Q: What does RPBE give for Ta diffusion along the coincidence interface of Ru(0001) with Ta-terminated WC-type TaN(0001) (16:13 surface unit cells, twist angle 13.9°, in-plane strain in TaN of 2.2% and 2.2%) (remark: the same calculation in r2SCAN missed its lab check; an idealized interface)?
A: The ΔE_sub of Ta relative to the most stable Ta state there is 0.00 eV.